Simulation summary

F on O's site in amorphous In-Ga-Zn oxide (In:Ga:Zn = 1:1:2) (charge +1, as a fluoride ion, with F bonded to Zn at 2.25 Å, Zn at 2.27 Å, In at 2.29 Å, In at 2.33 Å) was studied in DFT (r2SCAN) (remark: a learned potential made the glass), where its highest defect-mode frequency in the harmonic, fixed-host approximation equals 266 cm-1 and its QTAIM charge of that F atom equals -0.81 e.

F on O's site in amorphous In-Ga-Zn oxide (In:Ga:Zn = 4:1:1) (charge +1, as a fluoride ion, with F bonded to In at 2.24 Å, In at 2.32 Å, In at 2.33 Å) was studied in DFT (r2SCAN) (remark: a learned potential made the glass), where its highest defect-mode frequency in the harmonic, fixed-host approximation equals 290 cm-1 and its QTAIM charge of that F atom equals -0.80 e.

Within DFT (r2SCAN), a-InGaZnO (In:Ga:Zn = 3:1:1) with one O atom replaced by Cl (charge +1, as a chloride ion, with Cl bonded to Ga at 2.23 Å, In at 2.69 Å) (remark: a learned potential made the glass) is found to have a highest defect-mode frequency in the harmonic, fixed-host approximation of 307 cm-1 and a QTAIM charge of that Cl atom of -0.61 e.

Within DFT (r2SCAN), substitutional F on the O site in amorphous Ga-Zn-O (Ga:Zn = 5:1) (charge -1, as a fluoride ion, with two electrons trapped near it, with F bonded to Ga at 2.00 Å, Ga at 2.26 Å, Ga at 2.35 Å) (remark: a learned potential made the glass; the ion has left its site, so it's more like an interstitial near a neutral vacancy) is found to have a highest defect-mode frequency in the harmonic, fixed-host approximation of 333 cm-1 and a QTAIM charge of that F atom of -0.81 e.